CaTi4N6 (Cmcm)
functional: r2SCAN
⟨V_Bader⟩(Ca): 10.8 Å3
⟨V_Bader⟩(Ti): 7.5 Å3
⟨V_Bader⟩(N): 12.7 Å3

ordered CuIn1.5Ga4.5 (Immm)
functional: r2SCAN
principal component of the electric field gradient at the copper site: 1.53 ×10²¹ V/m²
(V_xx − V_yy)/V_zz at the Cu site: 0.59
magnitude of C_Q(Cu): 8.14 MHz
highest pure quadrupole resonance frequency of copper: 4.30 MHz